Computed values

Q: What does GGA-PBEsol give for Ta<sub>V</sub> in VW<sub>2</sub>GeSi<sub>5</sub> (I4mm) (sublattice concentration 1/4)?
A: The substitutional energy is 0.17 eV.

Q: What does MACE-MPA-0 (machine-learned potential) give for Sn<sub>In</sub> in TlSe-type InGaTe<sub>2</sub> (I4/mcm) (sublattice concentration 1/8) (remark: doubtful: the cell's symmetry or starting geometry may have kept it from a lower structure)?
A: The substitutional energy is 0.32 eV.

Q: What does r2SCAN+rVV10 give for Pb substituting for Sn in Zn2SnSe4 (I-4) (1 in 5)?
A: The substitutional energy is 0.84 eV.

Task: estimate the PET-OMAD-S (machine-learned potential) result for Te<sub>As</sub> (site 3 of 3) in Al<sub>6</sub>P<sub>2</sub>As<sub>3</sub>Sb (P3m1) (sublattice concentration 1/12).
Answer: substitutional energy 0.35 eV

Task: estimate the vdW-DF3-opt2 result for Pb<sub>Al</sub> (12-fold site) in Ti<sub>2</sub>Co<sub>3</sub>Al<sub>3</sub> (P4mm) (sublattice concentration 1/12) (remark: doubtful: it includes the strain energy of another functional's geometry).
Answer: substitutional energy 1.87 eV

Task: estimate the HSE06 hybrid DFT result for I substituting for Se (next to 6 Ge) in Sn2Ge5Se2Te5 (Cm) (1 in 6) (remark: doubtful: it includes the strain energy of another functional's geometry).
Answer: substitutional energy 1.03 eV

Q: What does r2SCAN meta-GGA give for Cu substituting for Hg in HgPo (P3121) (1 in 12)?
A: The substitutional energy is 0.74 eV.

Q: What does BEEF-vdW give for Al<sub>B</sub> (site 1 of 2) in Ta<sub>2</sub>CrB<sub>6</sub> (P6/mmm) (sublattice concentration 1/24) (remark: doubtful: it includes the strain energy of another functional's geometry)?
A: The substitutional energy is 4.49 eV.

Q: What does r2SCAN meta-GGA give for Pt<sub>Rh</sub> in KRhTe<sub>2</sub> (R3m) (sublattice concentration 1/7)?
A: The substitutional energy is 0.70 eV.

Q: What does PET-OMat-S (machine-learned potential) give for Co<sub>Cu</sub> in La<sub>3</sub>Cu<sub>4</sub>Al<sub>4</sub> (I-42m) (sublattice concentration 1/12)?
A: The substitutional energy is 0.08 eV.

Task: estimate the AM05 result for Co<sub>Nb</sub> in A15 Nb<sub>3</sub>Al (sublattice concentration 1/24) (remark: doubtful: it includes the strain energy of another functional's geometry).
Answer: substitutional energy 0.07 eV

Task: estimate the vdW-DF-C09 result for Sb substituting for S (site 1 of 2) in YCuS2 (P212121) (1 in 16) (remark: doubtful: it includes the strain energy of another functional's geometry).
Answer: substitutional energy 3.67 eV

Task: estimate the GGA-PBEsol result for B<sub>N</sub> (site 1 of 2) in Ti<sub>2</sub>NbMo<sub>3</sub>N<sub>6</sub> (R3) (sublattice concentration 1/24).
Answer: substitutional energy 2.29 eV

Task: estimate the GGA-PBEsol result for Sn<sub>Ga</sub> (site 2 of 2) in Rh<sub>4</sub>CuZnGa<sub>2</sub> (P4/mmm) (sublattice concentration 1/8).
Answer: substitutional energy 0.26 eV

Task: estimate the HSE06 hybrid DFT result for Hf<sub>Sc</sub> (next to 7 Ga) in Sc<sub>4</sub>PdGa<sub>3</sub> (Pmm2) (sublattice concentration 1/16).
Answer: substitutional energy 0.49 eV

Task: estimate the WC result for Ga<sub>Ta</sub> in wolframite-type ScTaO<sub>4</sub> (sublattice concentration 1/4) (remark: doubtful: it includes the strain energy of another functional's geometry).
Answer: substitutional energy 8.81 eV

Q: What does rVV10 give for Br<sub>S</sub> (site 1 of 7) in Mo<sub>2</sub>V<sub>2</sub>S<sub>7</sub>Se (P1) (sublattice concentration 1/14)?
A: The substitutional energy is -0.14 eV.

Task: estimate the MACE-MPA-0+D3(BJ) (machine-learned potential) result for Pt substituting for Zr in Ruddlesden-Popper Ba2ZrO4 (I4/mmm) (1 in 5).
Answer: substitutional energy 8.43 eV

Task: estimate the r2SCAN+rVV10 result for Co<sub>Se</sub> in 2H beta-GaSe (sublattice concentration 1/16) (remark: doubtful: it includes the strain energy of another functional's geometry).
Answer: substitutional energy 4.26 eV

Task: estimate the PET-OMat-S (machine-learned potential) result for Ag<sub>Pt</sub> in Hf<sub>2</sub>PtNiSi<sub>2</sub> (R3m) (sublattice concentration 1/4).
Answer: substitutional energy 3.07 eV

Q: What does r2SCAN meta-GGA give for Ni<sub>Zn</sub> (site 1 of 3) in Mg<sub>3</sub>La<sub>2</sub>Zn<sub>3</sub> (R3m) (sublattice concentration 1/12) (remark: doubtful)?
A: The substitutional energy is 0.52 eV.

Task: estimate the MS-PBEl result for Cd<sub>Au</sub> (5-fold site) in Sr<sub>2</sub>Au<sub>3</sub>Ga<sub>4</sub>Bi (C222) (sublattice concentration 1/9) (remark: doubtful: it includes the strain energy of another functional's geometry).
Answer: substitutional energy 1.19 eV

Q: What does r2SCAN+SOC give for Zr<sub>Nb</sub> in NbIr<sub>2</sub>Rh (P4/mmm) (sublattice concentration 1/8)?
A: The substitutional energy is -0.75 eV.

Q: What does r2SCAN meta-GGA give for Sb<sub>As</sub> (6-fold site) in SrCaZnAs<sub>2</sub> (Cmc2<sub>1</sub>) (sublattice concentration 1/12)?
A: The substitutional energy is 0.55 eV.

Q: What does r2SCAN+D3(BJ) give for Se substituting for S (site 3 of 7) in Hf2Zr2S7Te (Pm) (1 in 14)?
A: The substitutional energy is 0.50 eV.

Task: estimate the GGA-PBEsol result for Bi<sub>Ge</sub> (site 1 of 5) in Sn<sub>3</sub>Si<sub>3</sub>CGe<sub>5</sub> (Cm) (sublattice concentration 1/15).
Answer: substitutional energy 1.26 eV

Q: What does optB86b-vdW give for Sn<sub>Hf</sub> (10-fold site) in Hf<sub>3</sub>Te<sub>2</sub> (I4/mmm) (sublattice concentration 1/15) (remark: doubtful: it includes the strain energy of another functional's geometry)?
A: The substitutional energy is 0.77 eV.

Q: What does BEEF-vdW give for Cd substituting for Ga in BaCaZn2Ga2 (P-3m1) (1 in 8) (remark: doubtful: it includes the strain energy of another functional's geometry)?
A: The substitutional energy is 0.42 eV.

Q: What does r2SCAN+D3(BJ) give for S<sub>Sb</sub> in SbAs<sub>3</sub>Te<sub>6</sub> (P2<sub>1</sub>/m) (sublattice concentration 1/4)?
A: The substitutional energy is 1.30 eV.

Q: What does r2SCAN meta-GGA give for Ge substituting for Pb (site 5 of 6) in Pb6S2Se3Te (Pm) (1 in 12)?
A: The substitutional energy is 1.17 eV.

Task: estimate the SevenNet-l3i5 (machine-learned potential) result for Br-site Te (TeBr) in Cs2PdI2Br4 (I4/mmm) (1 of 16 replaced).
Answer: substitutional energy 1.00 eV

Task: estimate the r2SCAN+SOC result for Pd<sub>Ag</sub> in Ti<sub>2</sub>Ag (I4/mmm) (sublattice concentration 1/9).
Answer: substitutional energy -1.12 eV